Simulation summary

the Rh(100) surface reaction (MeCp)* + O* → cyclo[C(CH2)CHCHCHCH]* + OH* was studied in rev-vdW-DF2 (remark: not checked against measurements), where its reaction energy (each species adsorbed separately) equals -0.36 eV.